Computed values

At the CHGNet 0.3.0 (machine-learned potential) level, orthorhombic Nb5B6 in Cmmm (+0.5% uniaxial strain along [010]) shows a volume per atom of 11.0 Å3/atom.